When a trigonal PbCa2F6(10-10) slab [P-3m1, #164] (13.7-Å-thick slab) is calculated with PBEsol, the electron affinity χ is 1.9 eV.
When a monoclinic CoSb2(001) slab [P21/c, #14] (5.8-Å-thick slab) is calculated with PBEsol, the density of electronic states g(E) within roughly 0.2 eV on either side of the Fermi level is 0.619 states/eV per atom.
When tetragonal LuB2C2 [P4/mbm, #127] is calculated with r2SCAN, the density of electronic states g(E) within roughly 0.4 eV on either side of the Fermi level is 0.153 states/eV per atom, the Hill shear modulus is 130.2 GPa, the Young's modulus (Voigt–Reuss–Hill average) is 318.7 GPa, the C11 is 547.0 GPa, the C12 is 253.0 GPa and the C13 is 29.81 GPa.
We ran r2SCAN+rVV10 on hexagonal VPBr [P63mc, #186] and found that its net magnetization is 0.2 μB/atom.
We ran PBEsol on a neutral Al-site vacancy (11-fold site) in trigonal Pt2Al3 [P-3m1, #164] (supercell of 30 atoms, under platinum-rich conditions) and found that its energy of formation is 1.2 eV.
We ran PBE on a tetragonal SnO2(100) slab [I4/m, #87] (10.8-Å-thick slab) and found that its surface energy is 0.8 J/m^2.
When a tetragonal Nb2Cr2CN(110) slab [P4mm, #99] (4.3-Å-thick slab) is calculated with PBE (remark: doubtful: it includes the strain energy of another functional's geometry), the surface energy is 1.9 J/m^2.
When rhombohedral CuZnSe2 [R3m, #160] is calculated with SevenNet-0 (machine-learned potential), the lowest Γ-point phonon frequency excluding acoustic modes (imaginary reported as negative) is 49.13 cm-1.
When a monoclinic Hg2ZnSSe2(010) slab [Cm, #8] (6.3-Å-thick slab) is calculated with PBEsol (remark: doubtful: it includes the strain energy of another functional's geometry), the surface energy is 0.4 J/m^2.
When monoclinic Ni2GeSi [P21, #4] is calculated with PET-OMat-S (machine-learned potential), the V/N is 12 Å^3/atom.
We ran PBE on a neutral Cu interstitial in Ge7C [P-43m] (32-atom cell, Ge-rich) and found that its energy of formation is 0.9 eV.
When monoclinic Ge2Sn4S3Se3 [P2/m, #10] is calculated with PBEsol, the mass per unit volume is 5.658 g/cc, the nearest-neighbor distance averaged over all atoms is 2.832 Å, the length of lattice vector a is 6.994 Å, the unit-cell edge length b is 4.035 Å, the unit-cell edge length c is 9.912 Å and the conventional unit cell angle β is 90.07 deg.
We ran PBE+D4 on a neutral Bi vacancy in K2Hg2BiSb [P-6m2] (24-atom cell, from the pure elements) (remark: doubtful: it includes the strain energy of another functional's geometry) and found that its energy of formation is 0.7 eV.
We ran HSE06@PBE on alpha-quartz GeO2 and found that its calculated lowest direct bandgap is 5.571 eV. Experiment gives it a band gap of 6.6 eV (hexagonal, quartz type).
We ran PET-OMat-S (machine-learned potential) on HfTiO4 [P21212] and found that its V/N is 11 Å^3/atom.
We ran PBE+D3(BJ) on a two-dimensional structure of trigonal TiPI [P3m1, #156] (1L) and found that its formation energy per atom is -0.6 eV atom⁻¹.
When a rhombohedral Ga2NP(11-20) slab [R3m, #160] (7.0-Å-thick slab) is calculated with LDA, the electron affinity χ is 4.6 eV.
We ran rVV10 on hexagonal MoSeTe [P63mc, #186] and found that its calculated electronic band gap is 0.6 eV.
We ran r2SCAN on theta-Al2O3 [C2/m] and found that its calculated max. energy gap near E_F is 5.553 eV and its calculated HOMO-LUMO gap is 5.553 eV. In the lab, it shows a band gap of 7.4 eV (θ).
We ran AM05 on orthorhombic SnSi2Ge3 [Imm2, #44] (remark: doubtful: it includes the strain energy of another functional's geometry) and found that its formation energy per atom is 0.0 eV atom⁻¹.
We ran LDA on tetragonal SrHfBi6 [P4/mmm, #123] and found that its V/N is 29 Å^3/atom.
We ran r2SCAN on the (11-20) surface of InAlPAs [R3m] (12.4 Å film) and found that its valence band maximum below the vacuum level is 5.4 eV.
We ran r2SCAN+rVV10 on a sheet of PdTa2S4Se2 [Cm] (2 layers) (remark: doubtful) and found that its work function Φ is 5.4 eV.
We ran PBE on an Ag dopant on a Mg site in hexagonal Cs2Mg2Br3I3 [P-6m2, #187] (site fraction 1/6) (remark: doubtful: it includes the strain energy of another functional's geometry) and found that its substitution energy is 3.6 eV.
When a neutral O-site vacancy in tetragonal scheelite BiVO4 (calculated in a cell of 24 atoms) is calculated with PBEsol (remark: doubtful), the largest on-site spin moment is 0.824 μ_B.
When a neutral N-site vacancy in wurtzite AlN (supercell of 36 atoms, under nitrogen-rich conditions) is calculated with PBE, the energy of formation is 5.9 eV.
When a neutral H interstitial in delafossite AgInO2 [R-3m] (28-atom cell, from the pure elements) is calculated with PBE, the energy of formation is 0.4 eV.
We ran PET-OMat-S (machine-learned potential) on rhombohedral GaAlSbAs [R3m, #160] and found that its V/N is 27 Å^3/atom.
We ran PBEsol on a neutral Al-site vacancy in cubic Al3GaAs4 [P-43m, #215] (supercell size: 32 atoms, reference: pure elements) and found that its energy of formation is 4.0 eV.
When a two-dimensional structure of In3GaS4 is calculated with PBEsol (remark: doubtful), the electron affinity χ is 4.4 eV.
We ran PBEsol on orthorhombic TaNb2N3 [Amm2, #38] and found that its formation energy per atom is -1.4 eV atom⁻¹.
We ran MACE-MPA-0 (machine-learned potential) on a neutral Te-site vacancy in rhombohedral PbSnSTe [R3m, #160] (supercell size: 28 atoms, reference: pure elements) and found that its energy of formation is 1.4 eV.